First-principles data

1. Ca2Ir2Ni intermetallic (Immm), (100) slab, thickness t = 4.3 Å: PBEsol work function φ 3.24 eV
2. VRuNiGa intermetallic (I-4m2), (100) slab, thickness t = 3.8 Å: HSE06 work function φ 4.61 eV
3. Sc5Bi intermetallic (Cmmm), (010) slab, thickness t = 13.9 Å: HISS work function φ 3.68 eV
4. vanadium tin selenide V2Sn3Se10 (C2/m), two-dimensional (2D) nanosheet, 2-layer-thick film: HSE06+D3(BJ) (remark: doubtful: this k-mesh is coarse for a metal) work function φ 6.12 eV
5. Ti3AlO (Cmcm), (110) surface, 8.7 Å film: r2SCAN work function φ 3.51 eV
6. Sc5Pd4Al intermetallic, (101)-oriented film, film thickness ~10 Å, {510}-oriented with respect to the parent cubic axes: r²SCAN-L work function φ 3.72 eV
7. calcium gold antimonide Ca6AuSb2 (P-62m), (10-10) slab, thickness t = 21.3 Å: r²SCAN+SOC work function φ 2.69 eV
8. NiAs-type niobium(II) sulfide, (10-10) slab, thickness t = 16.9 Å: HSE06 work function φ 3.97 eV